Simulation summary

Ge2SiS6 (space group Ibam, orthorhombic)
functional: r2SCAN
theoretical least direct gap: 2.24 eV

CuLi6B4O10 (space group P-1, triclinic), T/K = 600
functional: r2SCAN
median free path (heat carriers): 5.6 nm
median speed (heat carriers): 3.2 km/s
median lifetime (heat carriers): 1.4 ps

GdTl9Te6 (space group I4/m, tetragonal)
functional: r2SCAN+rVV10
highest mode slope: 6.3 cm-1/GPa
highest mode Gruneisen parameter: 1.70
least Gruneisen parameter of modes from 50 cm-1: 0.9
bulk modulus: 30 GPa

GaInZnTeS3 (space group P1, triclinic), n-type carriers
functional: HSE06 + spin-orbit coupling
Seebeck coefficient at 600 K (doping 1e+18 per cm³): -395 μV/K
Seebeck coefficient at 600 K (doping 1e+19 per cm³): -207 μV/K
Seebeck coefficient at 600 K (doping 1e+20 per cm³): -84 μV/K